BiRuO4 in P2_1/c, monoclinic, neutral Bi vacancy (VBi), under bismuth-rich conditions
functional: r2SCAN
ΔEf: 5.28 eV